a-In-Zn-O (cation ratio In:Zn = 5:1), O atom (bonded to 4 In; 3.45 Å from the defect) at interstitial H (charge -1; as a hydroxyl; nearest metals Zn at 2.5 Å, In at 2.6 Å, In at 2.6 Å, In at 2.7 Å and In at 3.1 Å)
functional: DFT-r2SCAN
remark: such values missed their lab check; a learned potential made the glass; it may ionize in a larger cell; metals trap two of the electrons, and in HSE06 such forms are almost never as stable as charge +1; includes a lasting rearrangement of the glass
NQCC C_Q for ¹⁷O: 2.31 MHz
EFG tensor asymmetry: 0.73

wurtzite GaN with Ca on 8.33% of the cation sites and Ti on 8.33% of the cation sites, (0001) film at -2% biaxial strain, one quasi-random Ga40Ca4Ti4N48 cell, uniform polarization reversal through the layered hexagonal structure
functional: r²SCAN+rVV10
remark: this method missed its lab check; real films switch at far lower fields
intrinsic E$_{c}$ from the steepest slope of the path (forward): 44.2 MV/cm
intrinsic coercive field for backward switching, from the steepest slope of the energy path: 44.2 MV/cm